the post-reaction adduct of the vapor-phase protonolysis Sb(N(CH₃)₂)3 + N₂H₄ → Sb(N(CH₃)₂)2(NH₂NH) + HN(CH₃)₂ (singlet) was studied in ωB97X-D3(BJ), where its entropy at 298 K and 1 bar relative to the separated reactants equals -144.2 J/(mol K) and its total Hirshfeld charge on the first reactant's atoms equals 0.06 e. Within r2SCAN ΔSCF, the Hᵢ-O_As associate in B3 AlAs (charge 0, atom: O with 3 Al at 1.87 to 1.96 Å, part of the defect) (remark: such values missed their lab check; one k-point can split like atoms by about 0.3 eV) is found to have a core-level O 1s binding-energy shift (relative to O on As's site at charge +1) of -0.62 eV, an initial-state part of the O 1s shift (relative to O on As's site at charge +1) of -0.74 eV and a final-state (screening) part of the O 1s shift (relative to O on As's site at charge +1) of 0.12 eV. A surface O atom (bonded to Si, and to Sb of the adsorbate; 0.3 Å below the adsorbate-free surface's top heavy atom) beside the adsorbed product of the step O-SbCl2* + H2S → O-SbCl(SH)* + HCl (earlier: SbCl3 binds at O-H and loses Cl as HCl) on SiO₂(101) (α-cristobalite, single SiOH: 4.9 nm⁻²) (coverage 0.61 per nm²) was studied in r2SCAN on r2SCAN+rVV10 geometries (remark: the product may have lower forms; less sure, as electrons probably drifted into a level that the hole pulls down), where its Bader charge of O (with the core hole, counting its charge) equals -0.85 e. SiH₃N(CH₃)₂(ads) → N(CH₃)₂(ads) + SiH₃(ads) on Si-terminated TiSi₂(111) (C54 phase) precovered with 1.7×10¹⁴ C₆H₆ per cm² (1.82 nm² cell) was studied in RPBE//rev-vdW-DF2 (remark: the barrier may be too high, as the path starts above the reactants' lowest state; the clean surface's cell may differ in width; the clean surface's value is doubtful), where its energy of the transition state less that on the clean surface, both relative to the gas equals -0.01 eV. Within LC-ωPBE-D3(BJ)/SMD//B3LYP-D4, the oxidation of the Si-Si bond in the silicon cluster model SiH(OH)₂-SiH₃ by H₂SO₅ in aqueous solution (3 further explicit waters, etchant at 1 mol/L, its parts already together, one-step oxidation) (remark: this method missed its lab check) is found to have a Gibbs energy of the reactant complex relative to the separated reactants (25 °C) of 16.4 kJ/mol, a Gibbs energy of the transition state relative to the separated reactants (2 Si-O bonds form, Si-Si breaks, O-O breaks and 3 H transfers, 25 °C) of 82.0 kJ/mol and a Gibbs energy of the product complex relative to the separated reactants (25 °C) of -536.3 kJ/mol. Within r2SCAN+rVV10, HfO₂ (polar orthorhombic Pca2₁) doped with La on 6.25% of the cation sublattice and charge-balanced by vacancies on 1.56% of O sites ((111) film at +3% biaxial strain, one quasi-random Hf30La2O63 cell) is found to have a volume per cation site of 34.93 Å³, a mean polar displacement of the anions from their fluorite sites of 0.230 Å and a mean in-plane stress (positive if tensile) of 8.0 GPa. the AbC AbC-stacked ZrSSe/ZrS₂ heterobilayer with ZrSSe on top, ordered S-Zr-Se from the bottom (sites lettered from the bottom, anions in capitals, strained to a common lattice) was studied in DFT-LDA (remark: not checked against measurements), where its calculated band gap equals 0.29 eV. Within ωB97M-V//r2SCAN+rVV10, SiMe3Cl adsorbed on fluorinated bixbyite Y2O3(111), with 9.3 F per nm² (coverage 0.52 per nm², intact) (remark: not checked against measurements; one of several forms of this termination; at best metastable, as a reacted form is lower in r2SCAN+rVV10) is found to have an adsorption energy (negative if bound) of -0.64 eV.